{"compound": "monoclinic PtC10N2H10Cl4", "space_group": "C2/m, #12", "method": "r2SCAN+rVV10", "average atomic basin volume of nitrogen from Bader analysis [Å^3]": 12.8, "average atomic basin volume of hydrogen from Bader analysis [Å^3]": 4.8, "average atomic basin volume of platinum from Bader analysis [Å^3]": 20.6, "average atomic basin volume of carbon from Bader analysis [Å^3]": 9.6, "average atomic basin volume of chlorine from Bader analysis [Å^3]": 29.0}
{"compound": "CoPdO4", "space_group": "P21/c", "method": "r2SCAN+U", "average atomic basin volume of cobalt from Bader analysis [Å^3]": 6.9, "average atomic basin volume of palladium from Bader analysis [Å^3]": 10.4, "average atomic basin volume of oxygen from Bader analysis [Å^3]": 9.9}
{"compound": "tetragonal Bi2InBa", "space_group": "P4/nmm, #129", "method": "r2SCAN+rVV10", "average atomic basin volume of barium from Bader analysis [Å^3]": 29.0, "average atomic basin volume of indium from Bader analysis [Å^3]": 27.3, "average atomic basin volume of bismuth from Bader analysis [Å^3]": 41.5}
{"compound": "rhombohedral K3RbCs4I8", "space_group": "R-3m, #166", "method": "r2SCAN+rVV10", "average atomic basin volume of cesium from Bader analysis [Å^3]": 41.8, "average atomic basin volume of rubidium from Bader analysis [Å^3]": 30.2, "average atomic basin volume of potassium from Bader analysis [Å^3]": 23.9, "average atomic basin volume of iodine from Bader analysis [Å^3]": 63.9}
{"compound": "cubic UCeRa2O6", "space_group": "Fm-3m, #225", "method": "r2SCAN+U", "average atomic basin volume of radium from Bader analysis [Å^3]": 28.6, "average atomic basin volume of cerium from Bader analysis [Å^3]": 17.1, "average atomic basin volume of uranium from Bader analysis [Å^3]": 14.9, "average atomic basin volume of oxygen from Bader analysis [Å^3]": 15.6}
{"compound": "monoclinic TiCoI6", "space_group": "C2/m, #12", "method": "r2SCAN+U+rVV10", "average atomic basin volume of cobalt from Bader analysis [Å^3]": 12.5, "average atomic basin volume of titanium from Bader analysis [Å^3]": 10.3, "average atomic basin volume of iodine from Bader analysis [Å^3]": 43.6}
{"compound": "monoclinic Ag2Mg3La2", "space_group": "C2/m, #12", "method": "r2SCAN", "average atomic basin volume of lanthanum from Bader analysis [Å^3]": 28.1, "average atomic basin volume of magnesium from Bader analysis [Å^3]": 14.2, "average atomic basin volume of silver from Bader analysis [Å^3]": 40.6}
{"compound": "Hf4V2Ga3C3", "space_group": "C2/c", "method": "r2SCAN", "average atomic basin volume of hafnium from Bader analysis [Å^3]": 13.2, "average atomic basin volume of vanadium from Bader analysis [Å^3]": 10.0, "average atomic basin volume of gallium from Bader analysis [Å^3]": 21.0, "average atomic basin volume of carbon from Bader analysis [Å^3]": 12.7}
{"compound": "orthorhombic IrTi4N2", "space_group": "Cmcm, #63", "method": "r2SCAN", "average atomic basin volume of titanium from Bader analysis [Å^3]": 9.5, "average atomic basin volume of iridium from Bader analysis [Å^3]": 25.0, "average atomic basin volume of nitrogen from Bader analysis [Å^3]": 11.8}
{"compound": "monoclinic Cu4Na2S3", "space_group": "C2/m, #12", "method": "r2SCAN", "average atomic basin volume of sodium from Bader analysis [Å^3]": 9.1, "average atomic basin volume of copper from Bader analysis [Å^3]": 12.7, "average atomic basin volume of sulfur from Bader analysis [Å^3]": 26.0}
{"compound": "Ca8MgPd2", "space_group": "C2/m", "method": "r2SCAN", "average atomic basin volume of calcium from Bader analysis [Å^3]": 21.0, "average atomic basin volume of magnesium from Bader analysis [Å^3]": 72.1, "average atomic basin volume of palladium from Bader analysis [Å^3]": 60.5}
{"compound": "monoclinic Ag7S5", "space_group": "C2/m, #12", "method": "r2SCAN", "average atomic basin volume of silver from Bader analysis [Å^3]": 18.6, "average atomic basin volume of sulfur from Bader analysis [Å^3]": 20.5}
{"compound": "tetragonal PdRhCaGe2", "space_group": "I-4m2, #119", "method": "r2SCAN", "average atomic basin volume of calcium from Bader analysis [Å^3]": 13.6, "average atomic basin volume of rhodium from Bader analysis [Å^3]": 20.1, "average atomic basin volume of palladium from Bader analysis [Å^3]": 19.6, "average atomic basin volume of germanium from Bader analysis [Å^3]": 18.8}
{"compound": "tetragonal ZrMgSc6", "space_group": "P4/mmm, #123", "method": "r2SCAN", "average atomic basin volume of scandium from Bader analysis [Å^3]": 20.2, "average atomic basin volume of magnesium from Bader analysis [Å^3]": 28.7, "average atomic basin volume of zirconium from Bader analysis [Å^3]": 45.9}
{"compound": "rhombohedral GaMn", "space_group": "R-3m, #166", "method": "r2SCAN", "average atomic basin volume of manganese from Bader analysis [Å^3]": 12.8, "average atomic basin volume of gallium from Bader analysis [Å^3]": 16.3}
{"compound": "triclinic C6H6N2O5", "space_group": "P-1, #2", "method": "r2SCAN+rVV10", "average atomic basin volume of carbon from Bader analysis [Å^3]": 7.8, "average atomic basin volume of hydrogen from Bader analysis [Å^3]": 2.8, "average atomic basin volume of oxygen from Bader analysis [Å^3]": 16.3, "average atomic basin volume of nitrogen from Bader analysis [Å^3]": 13.2}